DFT results

- Si(100)-(2×1), with one F on each dimer atom, etch step (*Si)2(*SiF)SiF + H2O(g) → (*Si)2SiF(OH) + *SiHF (H2O breaking the Si-Si dimer bond), 1.18 nm² cell: HSE06-D3(BJ)//r²SCAN+rVV10 (remark: not checked against measurements) energy of adsorption before reaction (negative = favourable) -0.42 eV, product energy relative to the separated reactants -1.14 eV
- silanol-terminated SiO2(101) in the α-cristobalite structure, α_OH = 4.9 OH/nm² (single silanols only), reaction O-SiMe3* + H → O-SiMe2(CH2)* + H2 (hydrogen abstraction by a radical; following O-H* + SiMe3(NMe2) → O-SiMe3* + HNMe2; the grafted Si is bonded to one O of the surface), lateral cell area of 1.63 nm²: ωB97M-V//r²SCAN+rVV10 (remark: not checked against measurements) ΔE_ads before reaction (negative if bound) 0.04 eV, energy change on going from the separated reactants to the separated products -0.04 eV, energy of reaction from isolated reactants to adsorbed products, before any product desorbs -0.07 eV, desorption energy of the volatile product 0.02 eV